Simulation summary

compound  case  functional  remark  log10(k_max / s⁻¹) at 300 °C in 100 Pa N2, with k_max an upper bound on the rate constant
gas-phase reaction cyclo[CH(CH2CH3)CH2CH2CH2CH2CH2] → cyclo[CH2CH2CH2CH2CH2CH] + C2H5  -  a collision-limit estimate on PBE0-D3(BJ) with Lindemann falloff  not checked against measurements  -10.9
gas-phase reaction Co(Me-amd)2 → Co(CH3NC(CH3)N)(Me-amd) + CH3  Me-amd: N,N'-dimethylacetamidinate  a collision-limit estimate on ωB97M-V//PBE0-D3(BJ) with Lindemann falloff  not checked against measurements; a ground state's spin is unsure  -12.6
the gas-phase reaction Mo(N(CH3)2)4 → Mo(N(CH3)2)3 + N(CH3)2  -  a collision-limit estimate on ωB97M-V//PBE0-D3(BJ) with Lindemann falloff  not checked against measurements; the products need a change of spin  -5.5
gas-phase reaction RuO4 → RuO3 + O  -  a collision-limit estimate on ωB97M-V//PBE0-D3(BJ) with Lindemann falloff  not checked against measurements; unsure, as CCSD(T) disagrees; the products need a change of spin  -14.3
gas-phase reaction CH3C(CH3)2CH3 → CH3C(CH3)CH3 + CH3  -  a collision-limit estimate on r2SCAN-D4//PBE0-D3(BJ) with Lindemann falloff  not checked against measurements  -8.6
the gas-phase reaction Ru(dmpd)2 → Ru(CH3C(CH2)CHC(CH2)CH2) + Hdmpd  Hdmpd: 2,4-dimethyl-1,3-pentadiene, dmpd: 2,4-dimethylpentadienyl  transition-state theory on CCSD(T)//PBE0-D3(BJ) with Lindemann falloff  the same calculation in ωB97M-V missed its lab check on main-group rates; the saddle lies below the separated products  -16.2
gas-phase reaction Al(C2H5)I2 → AlI2 + C2H5  -  a collision-limit estimate on PBE0-D3(BJ) with Lindemann falloff  not checked against measurements  -7.6
the gas-phase reaction cyclo[CH(CH3)CH2CH2CH2CH2] → cyclo[C(CH3)CH2CH2CH2CH2] + H  -  a collision-limit estimate on ωB97M(2)//PBE0-D3(BJ) with Lindemann falloff  not checked against measurements  -18.7
gas-phase reaction TiCpCl3 → TiCpCl2 + Cl  -  a collision-limit estimate on PBE0-D3(BJ) with Lindemann falloff  not checked against measurements  -14.6
the gas-phase reaction MoF6 → MoF5 + F  -  a collision-limit estimate on r2SCAN-D4//PBE0-D3(BJ) with Lindemann falloff  not checked against measurements  -18.2
gas-phase reaction Mo(PhEt)2 → Mo(cyclo[C(CH2)CHCHCHCHCH])(PhEt) + CH3  PhEt: ethylbenzene  a collision-limit estimate on PBE0-D3(BJ) with Lindemann falloff  not checked against measurements  -8.4
gas-phase reaction CH2NCCH → CH2N + CHC  -  a collision-limit estimate on r2SCAN-D4//PBE0-D3(BJ) with Lindemann falloff  not checked against measurements  -22.1
the gas-phase reaction Al(CH3CH(CH3)O)Cl2 → AlCl2 + CH3CH(CH3)O  -  a collision-limit estimate on r2SCAN-D4//PBE0-D3(BJ) with Lindemann falloff  not checked against measurements  -21.1
the gas-phase reaction cymene → cyclo[C(CH3)CHCHC(CHCH3)CHCH] + CH3  cymene: p-cymene  a collision-limit estimate on ωB97M-V//PBE0-D3(BJ) with Lindemann falloff  not checked against measurements  -10.2
gas-phase reaction AlCpI2 → AlCp + I2  -  transition-state theory on ωB97M(2)//PBE0-D3(BJ) with Lindemann falloff  the same calculation in ωB97M-V missed its lab check on main-group rates; the saddle lies below the separated products; the program warned about an electronic state; a bond opens before this saddle, over an unknown barrier  -13.5
gas-phase reaction Al(dmap)I2 → Al(CH3NCH2CH(CH3)O)I2 + CH3  dmap: 1-dimethylamino-2-propoxide  a collision-limit estimate on ωB97M(2)//PBE0-D3(BJ) with Lindemann falloff  not checked against measurements  -10.8